elemental lead in Im-3m, No. 229 by GGA-PBE -> near-Fermi-level density of states (DOS, window half-width ≈ 0.4 eV) 0.566 states/eV per atom